| Formula | Symmetry | Case | Theory | Remark | Result |
|---|---|---|---|---|---|
| Sn2S3Se | P3m1 | P dopant on a S site (P(S)) (site 1 of 3), 1 in 12 | r2SCAN+D3(BJ) | - | lattice constant a 3.732 Å; lattice constant c 11.64 Å; mean distance from the doped site to its 3 nearest neighbours 2.569 Å; change in volume per atom -1.876 % |
| rubidium uranium oxide (Rb2UO4) | I4/mmm | - | DFT-HSE06 | - | calculated band gap 3.88 eV |
| Cd2TeSe | Pmc21 | - | DFT-r2SCAN | - | mean electron mass 0.09 electron masses |
| AuCu3-type PuAl3 | - | - | mTASK | not the ground state | density of states within about 0.4 eV of the Fermi level 1.299 states/eV per atom; spin polarisation near the Fermi level 72.05 %; largest spin moment on one atom 5.308 μB |
| K5CuSb2 | R-3m | Ag substituting for Cu, 1 in 4 | DFT-r2SCAN | - | lattice constant a 5.948 Å; lattice constant c 28.34 Å; mean distance from the doped site to its 2 nearest neighbours 2.654 Å; change in volume per atom 1.110 % |
| CaAlGeO4F | C2/c | - | DFT-r2SCAN | - | volume 11.4 Å³ per atom |
| TaSn2 intermetallic | P6222 | (0001) face, 12.3 Å film | DFT (LDA) | - | work function 4.47 eV |
| TaRh2Zn intermetallic | I4/mmm | - | OFR2 | - | density of states within about 0.2 eV of the Fermi level 0.311 states/eV per atom; mean Fermi velocity 6.320 10⁵ m/s |
| ZrTi2Nb6 | C2/m | (001) surface, 14.0 Å film | WC | - | density of states within about 0.2 eV of the Fermi level 1.607 states/eV per atom |
| calcium cadmium nitride (Ca2CdN2) | I4/mmm | - | DFT-PBEsol | - | lattice constant a 3.551 Å; lattice constant c 13.37 Å; density 4.347 g/cm³; mean distance to the nearest neighbour 2.179 Å; mean distance from Cd to its 2 nearest neighbours 2.052 Å |
| RbGeVCl6(11-20) | P312 | 9.8 Å film | HLE16 | - | ionization potential 7.59 eV |
| Al2WO6 | P-31m | - | sX-LDA | - | calculated band gap 3.51 eV |
| Ge2MnSe4 | R-3m | - | DFT-HSE06 | - | largest spin moment on one atom 4.211 μB |
| barium calcium tin antimonide (Ba3CaSn2Sb4) | C2 | - | DFT (LDA) | doubtful: it includes the strain energy of another functional's geometry | energy of mixing from Ba2SnSb2 and Ca2SnSb2 in the Immm structure 23.14 meV/atom |
| zirconium carbide (Zr6C5) | C2/m | (110) face, 14.2 Å film | DFT (LDA) | - | density of states within about 0.2 eV of the Fermi level 0.392 states/eV per atom |
| Sc2GeS | R-3m | (10-10) surface, 6.4 Å film | DFT-PBEsol | - | surface energy 1.60 J/m² |